Simulation summary

- SnSrP, (100)-cut slab, film thickness ~9 Å, plane indexed on the ordered lattice, Ga replacing the outermost Sn atoms: PBE+D3(BJ) calculated energy gap 0.00 eV